hydroxylated α-cristobalite SiO2(101) (single silanols, 4.9 OH/nm²), C atom (in C4H11NSi; bonded to 3 H and C; one of 2 alike) of the adsorbed product of the step O-SiH2(NEt2)* + H → O-SiH(NEt2)* + H2 (earlier: SiH2(NEt2)2 binds at O-H and loses NEt2 as HNEt2), adsorbate coverage of 0.61 per nm² | r2SCAN ΔSCF on r2SCAN+rVV10 geometries (remark: not checked against measurements; the product may have lower forms) | core-level C 1s binding-energy shift (relative to C bonded to 3 H and C in gaseous SiH2(NEt2)2): 0.13 eV | initial-state part of the C 1s shift (relative to C bonded to 3 H and C in gaseous SiH2(NEt2)2): 0.67 eV | final-state (screening) part of the C 1s shift (relative to C bonded to 3 H and C in gaseous SiH2(NEt2)2): -0.54 eV